Relaxed structures from a DFT study of the aqueous cleavage of the Si-N bond of Si(NHSiH3)2F-NHSiH3 (a cluster model of silicon nitride) by two HF; 3 further explicit waters, its parts already together

They can include metastable forms and fragments. Learned potentials proposed many of the starting structures.

An intermediate (3 F, 20 H, 3 N, 3 O and 4 Si atoms, singlet), relaxed in B3LYP-D4 in a continuum of water:
33
pbc="F F F"
F -0.717 -0.646 0.807
Si 0.103 0.721 0.22
N 0.599 1.175 2.092
Si 1.641 0.023 3.009
N 1.625 -0.178 -0.036
Si 3.143 0.471 -0.517
N -0.573 0.339 -1.588
Si 0.2 -0.986 -2.532
F 0.844 2.15 -0.336
F -3.644 0.961 0.717
O -3.428 -0.635 -1.534
O -1.387 1.661 0.507
O -2.281 -2.743 -0.068
H -0.273 1.349 2.605
H 3.047 0.249 2.631
H 1.453 0.342 4.444
H 1.198 -1.357 2.744
H 1.618 -1.172 0.181
H 3.655 1.521 0.405
H 4.131 -0.642 -0.525
H 3.132 1.074 -1.876
H -0.509 1.215 -2.121
H -0.695 -1.234 -3.689
H 0.27 -2.2 -1.701
H 1.516 -0.543 -3.023
H -1.343 2.581 0.21
H 1.057 2.094 2.057
H -3.662 -0.071 -0.769
H -2.637 1.261 0.635
H -3.109 -1.466 -1.117
H -1.59 0.141 -1.538
H -1.643 -2.091 0.285
H -1.741 -3.365 -0.579
